First-principles data

Mg2CdP2 (P3m1) was studied in r²SCAN+rVV10, where its enthalpy of formation equals -0.55 eV per atom. B1 Be1 Li1 O3 (No. 2) was studied in r2SCAN, where its enthalpy of formation equals -2.69 eV per atom. Within r2SCAN, ReCl2 (R-3m) is found to have an enthalpy of formation of 0.49 eV per atom. Within r²SCAN+rVV10, Sr2PtH2 (I4/mmm) is found to have an enthalpy of formation of -0.65 eV per atom.